Calculated properties

Q: What does r²SCAN give for LuScInF7 (Immm, orthorhombic)?
A: The mean distance from Lu to its 7 nearest neighbours is 2.183 Å.

Task: estimate the PET-OMAD-S (machine-learned potential) result for ZnAlSbTe (R3m, rhombohedral).
Answer: elastic constant C44 24.12 GPa, Poisson's ratio (Hill average) 0.269, longitudinal speed of sound in a polycrystal 4.133 km/s, transverse speed of sound in a polycrystal 2.324 km/s and elastic Debye temperature 251.8 K

Task: estimate the HSE result for lithium incorporated on the gold sublattice (LiAu) (site 1 of 3) in Ba2Au4Sn3Sb (C222, orthorhombic) (1 in 12).
Answer: density of states within about 0.4 eV of the Fermi level 0.379 states/eV per atom

Q: What does HSE give for Zr3IrCoNiAl3 (P3)?
A: The density of states within about 0.4 eV of the Fermi level is 0.396 states/eV per atom.